Computed values

According to PBEsol, Co4InSn2Sb (space group I4/mmm) has a V/N of 16.6 Å³/atom.

At the PBEsol level, ordered Sc0.625Ga0.375N (space group Cmmm) shows a directionally averaged hole effective mass (harmonic mean) of 0.297 m0 and a total energy with respect to the P2/m-ordered phase of 11.76 meV/atom.

According to r2SCAN0, CBr2S4 (space group Pna21) has a computed smallest valence-to-conduction band gap at the same k-point of 3.802 eV.

At the r²SCAN level, Ti2TaMoCo12 (space group Fmm2) (remark: doubtful) shows a computed band gap of 0.00 eV.

According to GFN1-xTB (tight binding), Mo3Se3S2Te (space group Cm) (remark: doubtful: it relaxed to a cell whose proportions differ from the given one's by over 8%; without LO-TO splitting) has a highest-frequency Γ mode without LO–TO splitting of 348 cm^-1.

At the HSE06 level, Cu2SiSe3 (space group Cmc2_1) shows a computed band gap of 1.79 eV.

At the PBEsol level, NiAs-type PtSn (space group P63/mmc) (+2.4% shear strain between [11-20] and [1-100]) shows an electronic DOS in a window of about ±0.2 eV centered on the Fermi energy of 0.367 states/eV per atom, an average band velocity magnitude at E_F of 9.673 10⁵ m/s, a strain energy E_s of 0.737 meV/atom and a shear stress of 0.542 GPa.

According to r2SCAN+D3(BJ), YClAt2 (space group R3m) has a ΔE_f of -1.83 eV atom⁻¹.

At the PBEsol level, NbCo5 (space group Cmmm) (moments aligned ferromagnetically) shows a ΔE_f of -0.07 eV atom⁻¹.

According to r2SCAN+D3(BJ), C12H4I4O2S4 (space group P-1) (remark: without LO-TO splitting) has a highest-frequency Γ mode without LO–TO splitting of 3225 cm^-1.

According to HSE06, rock-salt YN (space group Fm-3m) (-1.6% biaxial strain in the (110) plane) has a lowest q = 0 optical phonon frequency ν_opt (minus sign if imaginary) of 208.4 cm^-1.

According to PBEsol, Pd3Si4 (space group C2/m) has an electronic DOS in a window of about ±0.2 eV centered on the Fermi energy of 0.321 states/eV per atom.

According to r²SCAN, MnFe2Co4Pt2 (space group P3m1) (ε_biax = +2% in the (0001) plane, all other strains zero) has a magnetic moment of 1.93 μB per atom.

According to PBEsol, Sn3Mg2Se2Te3 (space group Immm) (ε_biax = +1.5% in the (001) plane, all other strains zero) has a strain energy E_s of 4.424 meV/atom and an average in-plane stress (tensile positive) of 1.691 GPa.

At the r²SCAN level, TlYbF3 (space group Pm-3m) shows a density of 8.745 g cm⁻³, a ⟨d_NN⟩ of 2.357 angstrom, an a of 4.353 angstrom and an avg. NN distance at the Tl site (12 neighbors) of 3.078 angstrom.

According to rev-vdW-DF2, Cs2TlScCl6 (space group P4/mmm) has a ΔE_f of -1.95 eV atom⁻¹.